{"compound": "tetragonal SnO2 (P42/mnm) with 4.17% of the Sn atoms replaced by Mo (1.1×10²¹ cm⁻³)", "system": "non-SOC calculation, ordered array of neutral impurities, host at its undoped r2SCAN lattice constants", "method": "HSE06 on r2SCAN geometries", "remark": "not checked against measurements", "computed undoped host band gap [eV]": 2.828}